Calculated properties

## HfIn2 (I41/amd)
MS-B86bl results
density of states N(E) averaged over approximately EF ± 0.4 eV: 0.381 states/eV per atom

## enargite Cu3AsS4
SOGGA results
density of states N(E) averaged over approximately EF ± 0.4 eV: 0.200 states/eV per atom